Computed values

We ran DFT-r2SCAN on KTaB2O6 in Pmn21 and found that its formation energy per atom is -2.77 eV/atom.

When In3TeSe3 in C2/m is calculated with r²SCAN+rVV10, the formation energy per atom is -0.58 eV/atom.

We ran DFT-r2SCAN on Ti4GaC3 MAX phase and found that its formation energy per atom is -0.94 eV/atom.

We ran r²SCAN+rVV10 on CrReO4 in C2/m and found that its formation energy per atom is -2.07 eV/atom.

When hexagonal antiperovskite Ba3SbN in P63/mmc is calculated with r²SCAN+rVV10, the formation energy per atom is -1.13 eV/atom.

When Sr2NiSi in Pmmn is calculated with DFT-r2SCAN, the formation energy per atom is -0.34 eV/atom.

We ran r²SCAN0 on monoclinic La2SiO5 and found that its formation energy per atom is -3.69 eV/atom.

When kyawthuite (BiSbO4) in C2/c is calculated with DFT-r2SCAN, the formation energy per atom is -1.52 eV/atom.